Computed values

formula	symmetry	functional	result
cubic URh2Zn20	Fd-3m, No. 227	r²SCAN	U-site μ_spin magnitude (incl. SOC) 2.13 μB; net spin moment with SOC 2.29 μB per formula unit
hexagonal GdPdTl	P-62m, No. 189	r²SCAN	Gd-site μ_spin magnitude (incl. SOC) 7.10 μB; net spin moment with SOC 7.35 μB per formula unit
monoclinic Rb2UCl5F	Cm, No. 8	r²SCAN+U	U-site μ_spin magnitude (incl. SOC) 1.51 μB; net spin moment with SOC 1.89 μB per formula unit
triclinic AgVICl6	P1, No. 1	r²SCAN+rVV10	V-site μ_spin magnitude (incl. SOC) 0.91 μB; net spin moment with SOC 1.00 μB per formula unit
tetragonal Zr5CrSb2	I4/mcm, No. 140	r²SCAN	Cr-site μ_spin magnitude (incl. SOC) 2.82 μB
monoclinic KGa2UCl8	P2/m, No. 10	r²SCAN+rVV10	U-site μ_spin magnitude (incl. SOC) 1.02 μB
hexagonal K3LuIr2O9	P6_3/mmc, No. 194	r²SCAN	Ir-site μ_spin magnitude (incl. SOC) 0.87 μB
orthorhombic EuPdSb	Pnma, No. 62	r²SCAN	Eu-site μ_spin magnitude (incl. SOC) 6.72 μB
Ti6WFe5	Immm	r²SCAN	Ti-site μ_spin magnitude (incl. SOC) 0.72 μB; W-site μ_spin magnitude (incl. SOC) 0.41 μB; net spin moment with SOC 3.35 μB per formula unit
orthorhombic Cs2MnAlTe4	Fddd, No. 70	r²SCAN+rVV10	Mn-site μ_spin magnitude (incl. SOC) 3.97 μB
tetragonal NiIr4CuGa2	P4/mmm, No. 123	r²SCAN	Ni-site μ_spin magnitude (incl. SOC) 1.10 μB; Ir-site μ_spin magnitude (incl. SOC) 0.23 μB; net spin moment with SOC 1.98 μB per formula unit
tetragonal TlGdSe4	P4/nbm, No. 125	r²SCAN+rVV10	Gd-site μ_spin magnitude (incl. SOC) 7.00 μB